Calculations on O-site N (N_O) in monoclinic hafnia (3-fold Hf-coordinated O site, mean distance 2.08 Å, total magnetic moment 0 μB for q = +3 and 1 μB for q = +2, metastable configuration for q = +2) with DD-r2SCAN (remark: one charge is never the lowest (negative U)) yield a mass-weighted displacement ΔQ between the charge states (+3/+2) of 5.41 amu^½ Å and a largest displacement of an atom between the charge states (+3/+2) of 0.82 Å.
With DD-r2SCAN, we obtain for substitutional Bi (Bi_Si) in diamond cubic silicon (Fd-3m, #227) (total spin moment of 0 μB in the +1 charge state and 1 μB in the 0 charge state) (remark: depends on the cell's size) a mass-weighted displacement ΔQ between the charge states (+1/0) of 0.28 amu^½ Å and a largest displacement of an atom between the charge states (+1/0) of 0.02 Å.